Simulation summary

cobalt silicide CoSi<sub>2</sub> in Fm-3m, freestanding 1.84-nm-thick (111)-oriented thin film, 18 atomic layers thick, Si surface and Co subsurface layers on each side, 0.77 Å apart before relaxation
functional: RPBE on rescaled r2SCAN geometries
Fermi-level DOS per atom: 0.543 states/(eV atom)

TiAl intermetallic in P4/mmm, freestanding 0.7-nm-thick (110)-oriented thin film, orientation relative to the four-atom cell axes, 5 atomic planes with aluminum as the outermost plane on each side
functional: PBEsol on rescaled r2SCAN geometries
remark: functionals differ widely on its moments
Fermi-level DOS per atom: 1.14 states/(eV atom)

molybdenum silicide MoSi<sub>2</sub> in I4/mmm, freestanding 0.68-nm-thick (110)-oriented thin film, 3 monolayers
functional: RPBE on rescaled r2SCAN geometries
Fermi-level DOS per atom: 0.559 states/(eV atom)

PtSi in Pnma, free-standing 0.18 nm thick (010) film, 1 atomic layer
functional: PBEsol on rescaled r2SCAN geometries
remark: as cut, the layer is separate chains rather than a bonded sheet; partly reconstructed from the ideal cut
Fermi-level DOS per atom: 0.558 states/(eV atom)

RuSi in Pm-3m, randomly placed Ru atoms on Si sites, 6.1 per 100 lattice sites, or 12% of the Si sites
functional: LDA on PBEsol geometries
Fermi-level DOS per atom: 0.34 states/(eV atom)

TiSi2 in Fddd, free-standing 0.62 nm thick (010) film, with a the shortest axis and c the longest, 9 atomic layers, both faces Si-terminated and cut 0.72 Å above the next Ti layer, with 4.9 Cl atoms/nm² adsorbed in an ordered layer on the top face
functional: r²SCAN
N(E<sub>F</sub>) per atom of the conductor: 0.295 states/(eV atom)

Rh in Fm-3m, freestanding 0.76-nm-thick (100)-oriented thin film, 4 layers of atoms, upper face decorated with ordered fluorine adatoms at an areal density of 6.9 nm⁻²
functional: RPBE on rescaled r2SCAN geometries
remark: functionals differ widely on its moments
N(E<sub>F</sub>) per atom of the conductor: 1.88 states/(eV atom)

CoAl intermetallic in Pm-3m, freestanding 0.8-nm-thick (110)-oriented thin film, 4 monolayers
functional: RPBE on rescaled PBEsol geometries
Fermi-level DOS per atom: 0.768 states/(eV atom)

nickel silicide NiSi in Pnma, free-standing wire, 1.5 nm across and running along [100],, 76 atoms per unit cell, composition Ni<sub>38</sub>Si<sub>38</sub>
functional: RPBE on rescaled r2SCAN geometries
Fermi-level DOS per atom: 0.232 states/(eV atom)

Ni<sub>2</sub>Al<sub>3</sub> with an amorphous structure, melt-and-quench method
functional: GGA-PBEsol
remark: a learned potential made the glass
DOS(E<sub>F</sub>): 0.33 states/(eV atom)
energy above the P-3m1 crystal: 0.188 eV/atom

tantalum carbide TaC in Fm-3m, Si randomly substituted for Ta, defect-to-lattice-site ratio 12.0:100, corresponding to 24% of the tantalum positions
functional: GGA-PBEsol
Fermi-level DOS per atom: 0.27 states/(eV atom)

IrAl intermetallic in Pm-3m, free-standing wire, 0.44 nm across and running along [111],, 6 atoms per unit cell, composition Al<sub>3</sub>Ir<sub>3</sub>
functional: r²SCAN
remark: magnetic here, unlike the bulk, perhaps spuriously
Fermi-level DOS per atom: 0.537 states/(eV atom)